compound & space group & system & measured & theory & result \\
\hline
Ag-Ga compound Ag8Ga & I4/mmm, No. 139 & - & - & SevenNet-l3i5 (machine-learned potential) & polycrystalline shear modulus in the Voigt-Reuss-Hill approximation 15.81 GPa; polycrystalline Young's modulus (Hill) 44.69 GPa; C11 110.3 GPa; C12 68.59 GPa; C13 77.88 GPa; C33 101.6 GPa \\
Sr2CdO3 (strontium cadmium oxide) & Immm, No. 71 & - & - & rVV10 & average electron effective mass 0.31 m_0 \\
In2AlP3 (indium aluminum phosphide) & Cm, No. 8 & (010) slab, t_film = 18.3 Å & - & r²SCAN & ionisation energy 5.57 eV \\
ordered Ga0.2Al0.8Sb & I-4m2, No. 119 & - & Ga0.2Al0.8Sb (alloy, F-43m): band gap 1.49 eV (300 K, cast ingot, p-type 8.6e17 to 2.8e18 cm-3, optical) & HSE03 & calculated bandgap 1.36 eV \\